At the r²SCAN+rVV10 level, ScTiN2 (R-3m) shows an incompressibility of 258 GPa.
At the r²SCAN level, CaCo2Si2 (I4/mmm, no. 139) shows an incompressibility of 120 GPa.
According to PBEsol, Sr4Al2Ir2SbAsO6 (P4mm) has an incompressibility of 105 GPa.
At the r²SCAN level, W4Re3CN2 (P-6m2, no. 187) shows an incompressibility of 389 GPa.
According to r²SCAN, RaNiO3 (P63/mmc, no. 194) has an incompressibility of 122 GPa.
At the r²SCAN level, Sc3BSb (Pm-3m) shows an incompressibility of 88 GPa.
According to r²SCAN, CaNbO2F (Pbcm) has an incompressibility of 134 GPa.
At the r²SCAN level, Ga4BiSb3 (P-43m, no. 215) shows an incompressibility of 50 GPa.
At the r²SCAN level, Ta3Zn2InC (Fd-3m, no. 227) shows an incompressibility of 185 GPa.
At the r²SCAN+U level, ZnMnMo3O8 (P63mc) shows an incompressibility of 174 GPa.
According to r²SCAN, Na5Nd4Si4O16F (I-4, no. 82) has an incompressibility of 101 GPa.
According to r²SCAN+U, double perovskite Tl2NiMnO6 has an incompressibility of 179 GPa.
At the r²SCAN+rVV10 level, MgGe2Te2 (P-3m1, no. 164) shows an incompressibility of 49 GPa.
According to r²SCAN, Ca2Hg11Pb5 (P3m1, no. 156) has an incompressibility of 41 GPa.
According to r²SCAN+rVV10, Ca4SbBr5 (I41/amd, no. 141) has an incompressibility of 28 GPa.
According to r²SCAN+U, KNaNi2O4 (C2/m, no. 12) has an incompressibility of 116 GPa.
At the r²SCAN+U level, Ca2AgNi2(AsO4)3 (C2/c) shows an incompressibility of 112 GPa.
At the r²SCAN+rVV10 level, Sr14Ge11N6 (Pmmn) shows an incompressibility of 51 GPa.
According to r²SCAN+rVV10, DySF (P4/nmm) has an incompressibility of 123 GPa.
At the r²SCAN level, Sm2LuSi6N11 (P4bm, no. 100) shows an incompressibility of 152 GPa.
According to r²SCAN, GaPON2 (P21, no. 4) has an incompressibility of 87 GPa.
At the r²SCAN+rVV10 level, SrCa3Al2Ge2O12 (R3m) shows an incompressibility of 191 GPa.
According to r²SCAN, KMoO3 (Pm-3m, no. 221) has an incompressibility of 209 GPa.
At the r²SCAN level, DyFeB4 (Pbam, no. 55) shows an incompressibility of 199 GPa.